rupture of the Si–O bond in the SiF2-O moiety of the SiF2O(SiH2O) ring (a cluster mimicking strained SiO2) by HF in aqueous medium, 3 extra explicit H2O, [etchant] = 1 M, associative pathway by r2SCAN-D4/SMD//B3LYP-D4 (remark: this method missed its lab check; rough, as its top isn't a saddle) => largest free energy barrier at 25 °C measured from the reactants or any preceding minimum 35.1 kJ/mol, lg(k/s⁻¹) per bond from Eyring theory at 25 °C and c(etchant) = 1 mol/L 6.6